Calculated properties

Compound & Symmetry & Case & Theory & Remark & Result \\
\hline
monoclinic IrVO$_{5}$ & C2/c & double counting: following, kelvin: 600, wavelength: 365 & r2SCAN+DMFT at 600 K with no U on the anions & - & E$_{g}$ from paramagnetic DMFT optics 0.0 eV; R(365 nm) from DMFT 26 %; DMFT absorption coefficient at 365 nm 42.0 per μm; ratio of DMFT to DFT optical spectral weight up to 0.5 eV 100 %; solar absorptivity of the planar metal surface from dynamical mean-field theory 66 %; daylight transmittance of a 10 nm film of the metal from dynamical mean-field theory 67 % \\
Fe$_{2}$O(BO$_{3}$) warwickite & P2$_{1}$/c & u: 4.0, double counting: following, bands: pbesol, kelvin: 600, wavelength: 633 & PBEsol+DMFT at 600 K with U = 4 eV and no U on the anions & with a gap that is probably too wide & E$_{g}$ from paramagnetic DMFT optics 1.7 eV; R(633 nm) from DMFT 13 %; DMFT absorption coefficient at 633 nm 1.0 per μm; photon energy at α = 5 × 10⁴ cm⁻¹ for an insulator in DMFT 2.6 eV; solar absorptance α$_{s}$ of the 200 nm insulating film (DMFT) 21 % \\
TiMn & Pm-3m & - & r2SCAN+DMFT at 600 K with a fixed double counting & - & E$_{g}$ from paramagnetic DMFT optics 0.0 eV; R(5000 nm) from DMFT 95 %; α$_{sol}$ (flat surface, DMFT) 39.4 % \\
hexagonal ZrMn$_{6}$GaSn$_{5}$ & P-6m2 & j: 0.55, double counting: fixed, bands: r2scan, kelvin: 600, wavelength: 5000 & r2SCAN+DMFT at 600 K with J = 0.55 eV and a fixed double counting & - & E$_{g}$ from paramagnetic DMFT optics 0.0 eV; R(5000 nm) from DMFT 79 %; DMFT absorption coefficient at 5000 nm 21.7 per μm; ratio of DMFT to DFT optical spectral weight up to 0.5 eV 66 %; solar absorptivity of the planar metal surface from dynamical mean-field theory 45 %; daylight transmittance of a 10 nm film of the metal from dynamical mean-field theory 20 % \\